{"formula": "the reaction AlCpCl2* → AlCpCl* + Cl* on Al/Ni-terminated NiAl(110)", "xc": "harmonic transition-state theory on optB88-vdW//rev-vdW-DF2", "remark": "the same calculation in rev-vdW-DF2 missed its lab check on barriers", "log10 of the forward rate coefficient in s⁻¹ at 200 °C": 8.8, "log10 of the forward rate coefficient in s⁻¹ at 300 °C": 9.5, "log10 of the forward rate coefficient in s⁻¹ at 400 °C": 10.0, "log10 of the reverse rate coefficient in s⁻¹ per surface site at 300 °C, for unit coverages of the reacting species": 12.1, "base-10 logarithm of the reactive sticking coefficient at 300 °C": 0.0}
{"formula": "a-SiO₂ surface at a coverage of 4.1 OH/nm²", "case": "band of the rock of CH2 bonded to C and N (mixed with the rock of CH3 bonded to C; the lower in wavenumber of 2 such; 3 modes per cell) at the reacting site before the step O-H* + O-Hf(NEtMe)3* → (O)2Hf(NEtMe)2* + HNEtMe (earlier: Hf(NEtMe)4 binds at O-H and loses NEtMe as HNEtMe), slab model with a cell area of 1.5 nm²", "xc": "r²SCAN+rVV10", "remark": "one small patch, and a learned potential made the glass", "participation of the named motion in the band [%]": 46}
{"formula": "clean W(110)", "case": "reaction imidazole → N2C3H3* + H* (by N-H scission), 1.13 nm² periodic slab model", "xc": "optB88-vdW//r²SCAN+rVV10", "remark": "not checked against measurements", "energy of the adsorbed products relative to the separated reactants, with surface annealing [eV]": -2.53}
{"formula": "sp²-bonded amorphous phase of BN", "case": "reaction B-N + HF → B-F + H-N of one molecule with one B-N bond, attack at the B of one BN3 unit, 1.42 Å bond taken as typical, leaving N shared by 3 B at 102° and 115° to this bond", "xc": "r²SCAN+rVV10", "remark": "this method missed its lab check on reaction energies; the glass is a bond-switching model; the molecule splits at another bond first; the attacked bond doesn't fully break", "Δ_rE relative to the infinitely separated molecule and glass, negative if exoergic [eV]": -0.84}
{"formula": "a-Si₃N₄ surface bearing 4.3 NH₂ groups and 4.3 NH groups per nm²", "case": "reaction [C5H9O2]* + HfCl4 → Cl* + [C5H9O2]HfCl3 at a full inhibitor layer of pivalic acid (bound by tBuCOOH + NH2* → C5H9O2* + NH3; 3.4 per nm²), less one molecule per cell,, surface cell area 1.16 nm², p = 10 Pa", "xc": "transition-state theory on ωB97M-V//r²SCAN+rVV10", "remark": "not checked against measurements; an unconfirmed saddle; its edge-sharing tetrahedra may be unusually reactive; one patch of a glass that a learned potential made; the slab has a lower form; with estimated vibrations", "log10(net TOF / s⁻¹) at 150 °C, without competing reactions": -10.5, "log10(net TOF / s⁻¹) at 250 °C, without competing reactions": -6.0, "log10(net TOF / s⁻¹) at 350 °C, without competing reactions": -3.9}
{"formula": "crystalline ZrF₄", "sg": "C2/c", "case": "etch reaction ZrF4(s) + CF3COOH(g) → ZrF3(CF3COO)(g) + HF(g)", "xc": "HSE06-D3(BJ)//r²SCAN+rVV10", "remark": "only r2SCAN+rVV10 has a lab check's verdict", "overall reaction energy, normalized per atom removed [eV]": 2.57}
{"formula": "clean Ru(0001)", "case": "reaction [C2H5O]* + Hf(NEtMe)4 → NEtMe* + [C2H5O]Hf(NEtMe)3 (Hf(NEtMe)4 = tetrakis(ethylmethylamido)hafnium) at a full inhibitor layer of ethanol (bound by EtOH → C2H5O* + ½ H2; 5.7 per nm²), less one molecule per cell,, 1.57 nm² periodic slab model", "xc": "r²SCAN+rVV10", "remark": "an unconfirmed saddle", "net Bader charge of the reacting Ru atom at the TS [e]": 0.08, "net Bader charge of the reacting O atom at the TS [e]": -1.26, "net Bader charge of the reacting Hf atom at the TS [e]": 2.51, "net Bader charge of the reacting N atom at the TS [e]": -1.13}
{"formula": "single Cl-for-O substitution in an amorphous oxide with cation composition In:Ga:Zn = 3:1:1", "case": "site mean, E_F set to the CBM, μ values = ½E(Cl₂) and ½E(O₂)", "xc": "r2SCAN", "remark": "a learned potential made the glass; not checked against measurements; some sites trap no further electrons", "defect formation energy, q = +1 [eV]": 1.22}
{"formula": "interstitial F at the coincidence interface of C54 TiSi2(001) with Ru(0001)", "case": "one solute atom per 0.79 nm², matched at 1:3 surface cells, rotated by 29.9°, Ru strained by 2% and 1.4%, with a the shortest axis and c the longest", "xc": "r2SCAN", "remark": "this method missed its lab check; an idealized interface, with no sites tried inside the Ru; the conductor would break within itself first", "Rice-Wang ΔW_sep per solute, solute retained on the cleaved TiSi₂ surface (< 0 embrittling) [eV]": -4.14, "change in work of separation per unit area, solute on the TiSi₂ fracture surface [J m-2]": -0.84}
{"formula": "gas-phase reaction BMe2(OSiH3) → BMe2 + OSiH3", "xc": "a collision-limit estimate on ωB97M(2)//PBE0-D3(BJ)", "remark": "not checked against measurements", "upper bound on log10(k∞/s⁻¹) at 200 °C": -50.5, "upper bound on log10(k∞/s⁻¹) at 300 °C": -38.4, "upper bound on log10(k∞/s⁻¹) at 400 °C": -29.8}
{"formula": "the gas-phase ion-pair formation e⁻ + C5F12 → CF3CF2CFCF2CF3⁺ (rearranged) + F⁻ + e⁻", "case": "parent molecule: perfluoropentane", "xc": "ωB97M-V//ωB97X-D3(BJ)", "remark": "not checked against measurements", "thermodynamic energy threshold E_thr at 0 K [eV]": 10.75}
{"formula": "gas-phase dissociative ionization e⁻ + SiMeCl2 → SiCl2 + CH3⁺ + 2 e⁻", "xc": "ωB97M-V//ωB97X-D3(BJ)", "remark": "not checked against measurements", "thermodynamic energy threshold E_thr at 0 K [eV]": 11.64}